Calculated properties

| Crystal | Symmetry | Case | Method | Remark | Theoretical band gap [eV] |
|---|---|---|---|---|---|
| Al₄NP₂Sb | Pm | cell parameters taken from Ga₄NP₂Sb | HSE06 | - | 0.00 |
| Ta₃Co₂Cu₃ | P6̄2m | - | r²SCAN | - | 0.00 |
| InGaPSb | P222₁ | - | PBEsol0 | doubtful: the run may have ended in a false, metastable or unconverged electronic or spin state | 0.35 |
| Sc2S2Se | R-3m | - | optB88-vdW | - | 1.75 |